Computed values

Q: What does DFT (PBEsol) give for LaPdGa [C2/m]?
A: The polycrystalline longitudinal elastic wave velocity v_l is 3.769 km s⁻¹, the polycrystalline transverse sound velocity is 1.685 km s⁻¹ and the Θ_D (elastic) is 204.4 K.

Q: What does PBEsol+DMFT give for TaRu5Si4 [P4/mmm] (biaxial ε_∥ = +1.5%, (110) plane)?
A: The maximum long-time d-shell magnetic moment in the paramagnetic phase is 0.073 μ_B, the largest instantaneous d-electron local moment is 1.443 μ_B and the mass enhancement factor is 1.066.

Task: estimate the SCAN result for C54 titanium digermanide [Fddd] (uniaxial strain ε = -1.5% along [001]).
Answer: DOS near E_F (about ±0.2 eV) 0.323 states/eV per atom, E(ε) − E(0) 3.381 meV atom⁻¹ and uniaxial stress σ (positive in tension) -4.378 GPa

Q: What does hybrid DFT (HSE06) give for Ba2ScBiO6 [R-3] (remark: doubtful)?
A: The lowest Γ-point phonon frequency excluding acoustic modes (imaginary reported as negative) is 27.87 cm⁻¹.

Task: estimate the DFT (PBEsol) result for Cd2PtAg [P4/mmm].
Answer: formation enthalpy -0.2 eV/atom

Q: What does DFT (r2SCAN) give for CuTaGe [I4/mmm]?
A: The formation enthalpy is -0.2 eV/atom.

Q: What does DFT-LDA give for ScPt2Zn [I4/mmm] (-2.25% uniaxial strain along [100])?
A: The DOS near E_F (about ±0.2 eV) is 0.291 states/eV per atom, the Fermi velocity averaged over the Fermi surface is 7.333 10⁵ m/s, the E(ε) − E(0) is 3.537 meV atom⁻¹ and the uniaxial stress σ (positive in tension) is -3.054 GPa.

Q: What does DFT (PBEsol) give for Li6S2Se [I4/mmm] (biaxial ε_∥ = -1.5%, (001) plane)?
A: The atomic volume is 16 Å^3/atom.

Task: estimate the hybrid DFT (HSE06) result for RbCl2 [I4/mmm].
Answer: lowest Γ-point phonon frequency excluding acoustic modes (imaginary reported as negative) 28.95 cm⁻¹

Q: What does hybrid DFT (HSE06) give for Ta4W5 [P-3m1] (remark: without LO-TO splitting)?
A: The highest Γ-point phonon frequency is 201 cm⁻¹.

Task: estimate the GAM result for LiO2Cl [C2/c].
Answer: effective mass of electrons 0.86 m₀

Q: What does hybrid DFT (HSE06) give for KLi2F3 [Immm] (biaxial ε_∥ = +0.8%, (010) plane) (remark: without LO-TO splitting)?
A: The highest Γ-point phonon frequency is 459 cm⁻¹.

Task: estimate the DFT (PBEsol) result for HfSi3C4 [R3m].
Answer: lowest Γ-point phonon frequency excluding acoustic modes (imaginary reported as negative) 48.31 cm⁻¹

Q: What does DFT (r2SCAN) give for InGa2Al3P6 [P-4m2] (1 GPa)?
A: The mean phonon thermal conductivity κ_ph at a temperature of 300 K is 33.80 W/m-K, the basal-plane (⊥ c) lattice thermal conductivity at T = 300 K is 39.95 W/m-K, the κ_L along the c axis at 300 K is 21.48 W/m-K and the lattice thermal conductivity (κ_xx + κ_yy + κ_zz)/3 at 300 K with one isotope per element is 34.33 W/m-K.

Q: What does SOGGA11-X give for GaAl2P3 [I-4m2] (uniaxial strain ε = +2.4% along [001]) (remark: doubtful: the pseudopotential, basis or grid may have caused an error)?
A: The calculated band gap E_g is 4.0 eV.

Q: What does DFT (r2SCAN) give for ordered In0.25Al0.75N [P3m1] (uniaxial strain ε = +2% along [0001])?
A: The average transverse strain is -0.417 %.

Task: estimate the hybrid DFT (HSE06) result for W3N2 [R-3m].
Answer: formation enthalpy 0.2 eV/atom

Q: What does DFT (r2SCAN) give for BaAs [P-6m2] (on the lattice of BaSb)?
A: The mean distance to the closest neighbouring atom is 3.116 Å and the mean distance between the As site and its first-shell neighbors is 2.638 Å.

Q: What does MACE-MPA-0 (machine-learned potential) give for Na2LaO6I [R-3] (biaxial ε_∥ = +1%, (11-20) plane)?
A: The E(ε) − E(0) is 1.292 meV atom⁻¹ and the mean biaxial stress (tension positive) is 1.434 GPa.

Q: What does AFQMC give for NaIBr2 [C2/m]?
A: The cohesive energy E_c is 2.216 eV/atom.

Q: What does r2SCAN+rVV10 give for ZrHf2SSe5 [P3m1] (uniaxial strain ε = -1.5% along [11-20])?
A: The lowest Γ-point phonon frequency excluding acoustic modes (imaginary reported as negative) is 18.00 cm⁻¹.

Q: What does r2SCAN+D4 give for Li4HF3 [Pm-3m] (+2.25% shear deformation between [110] and [001])?
A: The E(ε) − E(0) is 0.794 meV atom⁻¹ and the σ_shear is 1.427 GPa.

Q: What does hybrid DFT (HSE06) give for IrGe2 [Pnnm]?
A: The bulk elastic modulus is 158 GPa.

Task: estimate the DFT (r2SCAN) result for magnesium orthogermanate (Mg2GeO4) [Imma] (uniaxial strain ε = -1% along [001]).
Answer: lowest Γ-point phonon frequency excluding acoustic modes (imaginary reported as negative) 161.1 cm⁻¹

Q: What does DFT (PBEsol) give for Al5P4Sb [I-4] (-3% biaxial strain in the (001) plane)?
A: The calculated band gap E_g is 1.0 eV.

Task: estimate the N12-SX result for barium fluorotitanate (BaTiF6) [Cmme].
Answer: calculated band gap E_g 6.1 eV

Task: estimate the DFT (r2SCAN) result for boron arsenate (BAsO4) [F-43m] (remark: without LO-TO splitting).
Answer: highest Γ-point phonon frequency 1219 cm⁻¹

Q: What does mBEEF give for NaBeP [P4/nmm]?
A: The harmonic mean of the directional hole effective masses is 0.410 m₀.

Q: What does PET-MAD-S 1.6 (machine-learned potential) give for ZrVAs [Fmmm]?
A: The atomic volume is 17 Å^3/atom.

Q: What does DFT (PBEsol) give for CdNiC2O6 [R-3] (biaxial ε_∥ = +2%, (0001) plane)?
A: The atomic volume is 10 Å^3/atom.

Task: estimate the WC result for MnCu [P4/mmm].
Answer: atomic volume 12 Å^3/atom

Task: estimate the DFT (PBEsol) result for chromium tetraboride (CrB4) [Immm] (uniaxial strain ε = -0.8% along [100]) (remark: without LO-TO splitting).
Answer: highest Γ-point phonon frequency 970 cm⁻¹